Compound & Symmetry & Method & Remark & net magnetic moment μ [μB per atom] \\
\hline
Ca$_2$HgN$_2$ & #139 & r²SCAN+rVV10 & - & 0.0 \\
Co$_2$CsSe$_6$Ta & #162 & r²SCAN & - & 0.0 \\
CI$_2$Nb$_2$ & #164 & r²SCAN+rVV10 & - & 0.0 \\
B$_2$BaC$_4$ & #40 & r²SCAN & - & 0.0 \\
CaCuNaO$_2$ & #107 & LAK & - & 0.0 \\
BaNiO₂ & Cmcm & r²SCAN+rVV10 & - & 0.0 \\
ITe$_3$Zr$_2$ & #156 & rev-vdW-DF2 & the magnetic order is undecided & 0.1 \\
Br$_2$GePm$_2$ & #166 & optB86b-vdW & 4f moments left out & 0.0 \\
Hg$_4$Sr & #74 & r²SCAN & - & 0.0 \\
AlIrLiSc & #216 & r²SCAN & - & 0.0 \\
AsBiTh & #129 & r²SCAN+rVV10 & - & 0.0 \\
H$_4$Li$_3$Rh & #47 & r²SCAN & - & 0.0 \\
monoclinic lithium metavanadate & #15 & r²SCAN & - & 0.0 \\
Mo6Be2C7 & R-3m & r²SCAN & - & 0.0 \\
NaO$_4$ScTl$_4$ & #82 & r²SCAN & - & 0.0 \\
Nd$_2$O$_9$Ti$_3$ & #12 & r²SCAN & 4f moments left out & 0.0 \\
NaNbS$_6$Ti$_2$ & #162 & r²SCAN+rVV10 & - & 0.0 \\
Ag$_2$ScZn$_3$ & #123 & r²SCAN+rVV10 & the magnetic order is undecided & 0.0 \\
GaIN$_2$Sr$_2$ & #166 & r²SCAN+rVV10 & - & 0.0 \\
TiP-type ZrAs & P63/mmc & r²SCAN & - & 0.0 \\
MgO$_4$Sc$_3$ & #221 & r²SCAN & - & 0.0 \\
neodymium phosphide & #225 & r²SCAN & 4f moments left out & 0.0 \\
Mg$_2$PtZn & #225 & r²SCAN+rVV10 & - & 0.0 \\
Al$_4$P$_8$YZn$_4$ & #164 & r²SCAN & - & 0.0 \\
C$_2$Hf$_3$In MAX phase & - & r²SCAN+rVV10 & - & 0.0 \\
MoIrB2 & Imm2 & r²SCAN+rVV10 & - & 0.0 \\
CdKNaO$_2$ & #15 & r²SCAN & - & 0.0 \\
B$_4$CaV & #191 & PBEsol & - & 0.0 \\
Pb$_3$SeZr$_5$ & #193 & r²SCAN & - & 0.0 \\
Sr2GaSbO6 & I4/m & HSE06 & - & 0.0 \\
Zr₂Ge₂SbTe & P4/nmm & r²SCAN & - & 0.0 \\
Cd$_2$Mg$_2$Nb$_2$O$_9$ & #165 & r²SCAN+rVV10 & - & 0.0 \\